Computed values

When Ru(i) in m-hafnium dioxide (spin magnetic moments of 2 and 1 μB in charge states +2 and +1, respectively) is calculated with r2SCAN (remark: the spin is unsure; such barriers missed their lab check, and real ones can be far lower), the classical capture barrier from the configuration-coordinate curves (electron capture at charge +2) is 1.07 eV and the Marcus capture barrier (electron capture at charge +2) is 0.98 eV.
We ran HSE06 on interstitial Au in diamond cubic Si (Fd-3m) (net spin 1 μB at charge 0 and 0 μB at charge -1, in a metastable form at charge 0) (remark: one charge is never the lowest (negative U); the carrier changes its orbital on the way; one vibration describes it poorly; from an extrapolated curve; such barriers missed their lab check, and real ones can be far lower) and found that its classical capture barrier from the configuration-coordinate curves (electron capture at charge 0) is 0.27 eV and its Marcus capture barrier (electron capture at charge 0) is 0.01 eV.
We ran HISS on Si(N) in β-trisilicon tetranitride (P63/m, no. 176) (3-coordinate N site, mean N–Si bond length 1.73 Å, spin-only moments 0 μB (charge +1) and 1 μB (charge 0)) (remark: one charge is never the lowest (negative U); such barriers missed their lab check, and real ones can be far lower) and found that its classical capture barrier from the configuration-coordinate curves (electron capture at charge +1) is 0.49 eV and its Marcus capture barrier (electron capture at charge +1) is 0.16 eV.
We ran HSE06 on Fe on Ga's site in wurtzite GaN (P63mc) (net spin 5 μB at charge 0 and 4 μB at charge -1) (remark: this level is far from its measurements; such barriers missed their lab check, and real ones can be far lower) and found that its classical capture barrier from the configuration-coordinate curves (electron capture at charge 0) is 0.00 eV, its Marcus capture barrier (electron capture at charge 0) is 0.00 eV, its classical capture barrier from the configuration-coordinate curves (hole capture at charge -1) is 2.19 eV and its Marcus capture barrier (hole capture at charge -1) is 2.20 eV.
We ran r2SCAN on C(i) in monoclinic gallia (spin magnetic moments of 0 and 1 μB in charge states +2 and +1, respectively) (remark: one charge is never the lowest (negative U); the host also self-traps holes; such barriers missed their lab check, and real ones can be far lower) and found that its classical capture barrier from the configuration-coordinate curves (hole capture at charge +1) is 0.40 eV.
We ran HISS on a H(i)-N(C) pair in 4H-carborundum (P63mc, no. 186) (at a cubic (k) C lattice site, total spin moment 0 μB in the +2 charge state and 1 μB in the +1 charge state) (remark: it has rearranged away from the named sites; one charge is never the lowest (negative U); the pair isn't bound at some charges; one vibration describes it poorly; such barriers missed their lab check, and real ones can be far lower) and found that its classical capture barrier from the configuration-coordinate curves (hole capture at charge +1) is 0.14 eV.
When Na(i) in α-quartz silicon dioxide (P3221, no. 154) (total spin moment of 1 μB in the 0 charge state and 0 μB in the -1 charge state, with a metastable structure in the -1 charge state) is calculated with DD-r²SCAN (remark: one charge is never the lowest (negative U); one vibration describes it poorly; such barriers missed their lab check, and real ones can be far lower), the classical capture barrier from the configuration-coordinate curves (electron capture at charge 0) is 0.00 eV and the Marcus capture barrier (electron capture at charge 0) is 0.08 eV.
When In(Zr) in monoclinic zirconium oxide (P21/c, no. 14) (spin magnetic moments of 1 and 0 μB in charge states 0 and -1, respectively) is calculated with DD-r²SCAN (remark: the same atoms are lower as another defect; the host also self-traps holes; from an extrapolated curve; such barriers missed their lab check, and real ones can be far lower), the classical capture barrier from the configuration-coordinate curves (hole capture at charge -1) is 0.00 eV and the Marcus capture barrier (hole capture at charge -1) is 0.02 eV.
When Fe on Al's site in alpha-Al2O3 (R-3c) (net spin 4 μB at charge +1 and 5 μB at charge 0, in a metastable form at charge +1) is calculated with DD-r²SCAN (remark: from an extrapolated curve; such barriers missed their lab check, and real ones can be far lower), the classical capture barrier from the configuration-coordinate curves (hole capture at charge 0) is 0.03 eV.